Computed values

According to HSEsol, ordered Y2In2Al0.5Ga0.5N5 (space group P2/m, #10) (remark: doubtful: it includes the strain energy of another functional's geometry) has a formation energy referenced to the R-3m phases of Y2In2AlN5 and Y2In2GaN5 of 0.041 meV/atom.